DFT results

| Formula | Space group | System | observed | Functional | Remark | Result |
|---|---|---|---|---|---|---|
| HfGe₂SiO₈ | Pm, no. 6 | - | - | MACE-MPA-0 (machine-learned potential) | - | volume 10.0 Å³ per atom |
| NbTaCoO₆ | Cm, no. 8 | - | - | DFT-PBEsol | - | formation energy -2.25 eV per atom |
| Ti4Ta2HfVSi8 | Cmmm | - | - | PET-OMat-S (machine-learned potential) | - | bulk modulus 142 GPa |
| MgPt2In3 | R3m | neutral B interstitial, 24-atom cell, from the pure elements | - | DFT-PBE | - | formation energy 2.27 eV |
| AlBN₂ | R3m, no. 160 | - | - | HSE03 | - | calculated band gap 3.90 eV |
| D019 Co₃Nb | - | (0001)-oriented surface, 8.3-Å-thick slab | - | DFT (LDA) | - | density of states within about 0.2 eV of the Fermi level 1.873 states/eV per atom |
| MoTiN₂ | P-3m1, no. 164 | - | - | DFT-PBEsol | doubtful: it includes the strain energy of another functional's geometry | formation energy -1.20 eV per atom |
| γ-zirconium monohydride | - | neutral hydrogen self-interstitial, cell size N_atoms = 32 | - | DFT (r2SCAN) | - | density of states within about 0.4 eV of the Fermi level 0.476 states/eV per atom |
| dicesium oxide (Cs₂O) | R-3m, no. 166 | (11-20)-oriented surface, 6.4-Å-thick slab | Cs2O (R-3m): electron affinity = 0.6 eV | DFT-PBE | - | electron affinity 1.64 eV |
| TiWO₄ | Cmmm, no. 65 | (010)-oriented surface, 13.9-Å-thick slab | - | DFT (LDA) | doubtful: it includes the strain energy of another functional's geometry | surface energy 1.03 J/m² |
| CrSiS₃ | - | sheet | - | hybrid DFT (HSE06) | not the ground state | ionization potential 6.73 eV |
| Ga₅In₂P₇ | Imm2, no. 44 | neutral gallium-on-phosphorus antisite (site 1 of 4), supercell size: 28 atoms, reference: pure elements | - | SevenNet-l3i5 (machine-learned potential) | - | formation energy 1.42 eV |
| Ni₄CoSi₁₀ | Immm, no. 71 | neutral vacant silicon site (next to 4 Ni), cell size N_atoms = 30 | - | DFT-PBE | - | density of states within about 0.4 eV of the Fermi level 0.245 states/eV per atom |
| Hf2TiS6 | C2/m | sheet, 2 layers | - | r2SCAN+D3(BJ) | - | ionization potential 6.49 eV |
| TiTaCN | R3m | (11-20) surface, 9.2 Å film | - | DFT-PBEsol | - | mean distance to the nearest neighbour 2.083 Å; distance between the film's outermost nuclei 7.739 Å; shortest distance between two atoms 1.993 Å |
| β-Ge3N4 | P63/m | - | a = 8.028, c = 3.077 Å (β) | DFT-PBE | - | lattice constant a 8.126 Å; lattice constant c 3.113 Å |
| GaBP₂ | P3m1, no. 156 | - | - | PBE+D3(BJ) | doubtful: it includes the strain energy of another functional's geometry | formation energy -0.12 eV per atom |
| rock-salt strontium monoxide | - | silver atom occupying a strontium lattice site, doped with 25% silver | - | hybrid DFT (HSE06) | doubtful | net spin moment of the cell 1 μB |
| PtCs₂Cl₃F₃ | Fmm2, no. 42 | - | - | DFT-PBEsol | - | volume 25.6 Å³ per atom |
| NbTaAl₂Pb₄O₁₂ | I4/mmm, no. 139 | - | - | DFT-PBEsol | - | formation energy -2.25 eV per atom |
| MnKCsH₆ | F-43m, no. 216 | - | - | AM05 | doubtful | hole mass (harmonic mean over directions) 1.749 m_e |
| W2As3 | C2/m | Si substituting for As (site 2 of 3), 8.33% Si | - | revPBE | - | density of states within about 0.4 eV of the Fermi level 0.407 states/eV per atom |
| ZrTe2 | P-3m1 | sheet, 5 layers | - | DFT-PBE | - | density of states within about 0.2 eV of the Fermi level 0.327 states/eV per atom |
| Hf2Zr2SeS3Te4 | - | sheet | - | DFT (r2SCAN) | - | electron affinity 5.04 eV |